Computed values

NiLa2O4 in #64 | a search for hops corrected in HSE06 (with a learned potential, which alone relaxed some or all structures) (remark: here with no correction for the supercell's size) | HSE06 migration energy for three-dimensional vacancy-mediated O diffusion: 0.86 eV
Mo2Ta5As2 in #139 | r²SCAN+rVV10 | ⟨γ⟩_Wulff: 1.08 J/m^2 | surface area fraction of the dominant form on the equilibrium crystal shape: 70 % | Wulff shape flatness: 4.57 | degree of elongation of the equilibrium particle shape: 1 | degree of sphericity of the equilibrium crystal habit: 0.63 | formation energy of a 5-nanometer particle: -0.134 eV/atom
MgWO4·H2O in #62 | r²SCAN | magnetization M: 0.0 μB/atom
HgMg2As2 in #73, (100)-oriented surface | r²SCAN (remark: perhaps lowered by a distortion) | surface energy σ: 0.6 J/m^2
Ag2S in #19, temperature: 960, phases: both | r²SCAN | mass density ρ of the liquid phase at 960 K from first-principles MD: 6.33 g/cc | average diffusion constant of atoms in the liquid at T = 960 K by ab initio MD: 2.3 10⁻⁵ cm²/s | AIMD DOS at E_F of the melt at 960 K: 0.04 per eV and atom
Pd4Pt2SnSi2 in Pm | r²SCAN | formation energy: -0.7 eV/atom
Li3Zn4SbS8 in P-4, (112) surface | r²SCAN | surface energy σ: 0.5 J/m^2
Mn5As4 in #36, (130)-oriented surface | r²SCAN | E_vac − E_F: 4.6 eV
Ti11Au4N8 in #166 | GGA-PBEsol | magnetization M: 0.0 μB/atom
CdPbTeO6 in #150, neutral point defect Va_O, in the oxygen-rich limit | r²SCAN | formation energy: 1.5 eV
TaNaTe2 in #194, (10-12)-oriented surface | r²SCAN+rVV10 | surface energy σ: 0.6 J/m^2
Cr2VO5 in Cmcm | r²SCAN | highest magnetic moment on any atom: 2.31 μ_B | saturation magnetisation μ_0M_s: 0.94 T | energy of the lowest non-ferromagnetic order relative to the ferromagnetic state: 3 meV per magnetic atom
InAgGeS4 in #33 | HSE | computed VBM–CBM gap: 2.3 eV
Al28MgO42 in #143 | HSE | computed direct band gap: 2.45 eV
BiAg2BrClF3 in #2 | HSE | computed VBM–CBM gap: 3.1 eV
Zr6SiSb2 in #174 | r²SCAN | formation energy: -0.7 eV/atom
Nb2Ba2O7 in #74, (110)-oriented surface | r²SCAN+rVV10 (remark: may be polar) | surface energy σ: 1.0 J/m^2
Co3Ga2Sn in P4/nmm | r²SCAN | magnetization M: 0.0 μB/atom
Mo4K5SbO16 in #15 | r²SCAN | formation energy: -2.2 eV/atom
La2WO6 in Ccce, (110) surface | r²SCAN | surface energy σ: 0.8 J/m^2
NiNb7V7AsO32 in P1 | r²SCAN+U | formation energy: -2.6 eV/atom
KBiTeS in F-43m | HSE | computed VBM–CBM gap: 2.0 eV
Nd8PoO31As7F in #1 | r²SCAN | formation energy with respect to competing phases: 34 meV atom⁻¹
Bi5Te6 in Cm, no spin | r²SCAN+rVV10 | volume per atom: 40 Å^3/atom
AlCrO3 in R-3 | r²SCAN | volume per atom: 9 Å^3/atom
AlIr4Co3 in #123, (112)-oriented surface | r²SCAN (remark: on (112), O next to Al, H to Ir) | energy barrier for H2O dissociation from the molecularly adsorbed state (r²SCAN): 0.49 eV | r2SCAN transition-state energy for H2O dissociation: -0.01 eV
Zr15O8 in #157 | r²SCAN (remark: the magnetic order is undecided) | highest magnetic moment on any atom: 0.20 μ_B | saturation magnetisation μ_0M_s: 0.03 T | unsigned degree of spin polarisation at E_F: 1 %
Al3Hf11B16 in #187 | r²SCAN | specific surface energy of the easiest face in its most favourable termination: 1.30 J/m^2 | electron work function for the energetically most favorable surface orientation and termination: 4.07 eV | exposed Al fraction on the most stable surface (top view): 93 %
Na15AgC8N16 in #8 | derived from HSE06, and from the study of self-trapping (r²SCAN, with the carrier's self-interaction removed) | computed E_g − STH level depth: 1.97 eV
Tl2Si2Se5 in #63, (100)-oriented surface | r²SCAN | surface energy σ: 0.2 J/m^2
Zr2N in #141 | GGA-PBEsol | incompressibility: 171 GPa
SmOI in #129 | DD-r²SCANH (remark: 4f levels left out) | computed VBM–CBM gap: 5.5 eV